Calculated properties

I1 O1 Tm1 in P4/nmm, oxygen-on-iodine antisite
functional: r²SCAN+rVV10 with HSE06 band edges
zero phonon line (electron capture at charge 0): 3.41 eV
relaxation energy (electron capture at charge 0): 1.61 eV
mean phonon energy (electron capture at charge 0): 33 meV
lower bound on the Huang Rhys factor (electron capture at charge 0): 48.9
classical barrier to nonradiative capture (electron capture at charge 0): 0.51 eV
emission peak if radiative (electron capture at charge 0): 1.81 eV

orthorhombic perovskite LaYO3, chlorine replacing oxygen, 8d: 0.19, 0.57, 0.69
functional: HSE
remark: further charges may be stable
zero phonon line (hole capture at charge 0): 5.19 eV
relaxation energy (hole capture at charge 0): 1.30 eV
mean phonon energy (hole capture at charge 0): 45 meV
lower bound on the Huang Rhys factor (hole capture at charge 0): 29.2
classical barrier to nonradiative capture (hole capture at charge 0): 2.91 eV
emission peak if radiative (hole capture at charge 0): 3.89 eV